Formula & Space group & Functional & Remark & Formation energy from the elements [eV atom⁻¹] \\
\hline
tetragonal La$_2$Au$_3$GaAl$_4$ & P-4m2 & LDA & doubtful: it includes the strain energy of another functional's geometry & -0.79 \\
Ir2BiSbSe2 & P21 & HSE06 & - & -0.55 \\
trigonal Sr$_2$LaFe$_3$O$_9$ & P-3m1 & SCAN & doubtful: it includes the strain energy of another functional's geometry & -2.53 \\
CoNi5 & Cmmm & r²SCAN & - & 0.00 \\
monoclinic ordered PdSe$_{0.5}$S$_{1.5}$ & P2$_1$ & rVV10 & - & -0.34 \\
KTl2Br3 & Immm & r²SCAN & - & -1.40 \\
Cs4CdFeF8 & Cmmm & HSE06 & - & -2.68 \\
tetragonal RbNa$_2$TaSe$_4$ & I-42m & PET-MAD-S 1.6 (machine-learned potential) & - & -1.24 \\
hexagonal HfTiSi & P-62m & HSE06 & doubtful: it includes the strain energy of another functional's geometry & -0.83 \\
tetragonal RuNi$_2$Cu & P4/mmm & r²SCAN & - & 0.10 \\
tetragonal SrRhZn & P4/nmm & PBEsol & - & -0.34 \\
tetragonal AgAl$_3$ & P4/nmm & PET-OMAD-S (machine-learned potential) & - & -0.03 \\